Simulation summary

Formula & Space group & Functional & Remark & Energy of mixing from InP and InAs in the F-43m structure [meV/atom] \\
\hline
ordered InAs0.75P0.25 & P-43m & DFT (LDA) & doubtful: it includes the strain energy of another functional's geometry & 4.516 \\